First-principles data

At the HSE12 level, WCo2Zn (P4/mmm) shows a Debye temperature derived from elastic moduli of 458.3 K.
At the PBEsol level, YIrP (P6̄m2) shows a Debye temperature derived from elastic moduli of 297.0 K.
According to r2SCAN, Ag₃AuO₆ (P1) has a Debye temperature derived from elastic moduli of 315.7 K.
At the PBEsol level, In₆P₄SbAs (C222) shows a Debye temperature derived from elastic moduli of 257.4 K.
At the PBEsol level, lead manganese tungstate (Pb₂MnWO₆) (P2₁/c) (remark: not the ground state) shows a Debye temperature derived from elastic moduli of 272.4 K.
At the SevenNet-0 (machine-learned potential) level, CrCu₅ (C2/m) shows a Debye temperature derived from elastic moduli of 302.9 K.
At the r2SCAN level, HfCdGa₂ (P4/mmm) shows a Debye temperature derived from elastic moduli of 286.6 K.
At the r2SCAN level, Sn₃GeO₈ (C222) shows a Debye temperature derived from elastic moduli of 458.0 K.
At the LDA level, Cu₂Pt (P3̄m1) shows a Debye temperature derived from elastic moduli of 353.6 K.
At the PBEsol level, YTiNi (Pnma) shows a Debye temperature derived from elastic moduli of 261.6 K.
At the PBEsol level, Mg₃Zn₃S₄Se₂ (P3m1) shows a Debye temperature derived from elastic moduli of 294.2 K.
At the HSE06 level, MgLa₂ (I4/mmm) shows a Debye temperature derived from elastic moduli of 190.7 K.
According to PBEsol, Ba₅P₂OSe (P4/mmm) has a Debye temperature derived from elastic moduli of 227.9 K.
At the PBEsol level, Mg₂CuAlTe₄ (I4̄2m) shows a Debye temperature derived from elastic moduli of 203.9 K.
At the PBEsol level, Hf₃Ta₄N₇ (C2/m) shows a Debye temperature derived from elastic moduli of 456.2 K.
According to PBEsol, ZrTe₃Se (Ama2) has a Debye temperature derived from elastic moduli of 211.6 K.
At the r²SCAN+rVV10 level, nickel (Ni) shows a Debye temperature derived from elastic moduli of 519.1 K. When it is measured, the Debye temperature is 375 K (coarse-grained).
According to PBEsol, MgZn₄S₃Se₂ (I4̄m2) (lattice fixed to that of CdZn₄S₃Se₂) has a Debye temperature derived from elastic moduli of 306.0 K.
According to r²SCAN+rVV10, MgTiFe₄ (F4̄3m) (remark: doubtful) has a Debye temperature derived from elastic moduli of 456.8 K.
At the r2SCAN level, SrZnSi (P-6m2) shows a Debye temperature derived from elastic moduli of 359.9 K.
According to PBEsol, Li₇Nb₁₂N₂₄ (P1̄) has a Debye temperature derived from elastic moduli of 432.5 K.
At the PBEsol level, V₁₁Fe (Immm) shows a Debye temperature derived from elastic moduli of 375.1 K.
According to r2SCAN, Sc₆GeTe₃Se₂ (C2/m) (lattice fixed to that of Y₆GeTe₃Se₂) has a Debye temperature derived from elastic moduli of 268.2 K.
At the r2SCAN level, Hf₃AlAs (Cmcm) shows a Debye temperature derived from elastic moduli of 266.1 K.
At the r2SCAN level, UPO (P4/nmm) (remark: doubtful) shows a Debye temperature derived from elastic moduli of 369.5 K.
At the PET-MAD-S 1.6 (machine-learned potential) level, InAl5P2As4 (Cm) shows a Debye temperature derived from elastic moduli of 378.8 K.
At the PBEsol level, CaYCo₂Si (Imm2) shows a Debye temperature derived from elastic moduli of 341.9 K.
At the PBEsol level, RbBrCl2 (R-3m) shows a Debye temperature derived from elastic moduli of 147.6 K.
According to LDA, RbLiHgTe₂ (I4̄m2) has a Debye temperature derived from elastic moduli of 149.0 K.
According to r2SCAN, Ba4AsBr5 (Immm) has a Debye temperature derived from elastic moduli of 160.6 K.
At the MACE-MPA-0+D3(BJ) (machine-learned potential) level, In₃Al₂AsSb₄ (C2) shows a Debye temperature derived from elastic moduli of 210.8 K.
According to r2SCAN, TaIr2Co (Amm2) has a Debye temperature derived from elastic moduli of 419.5 K.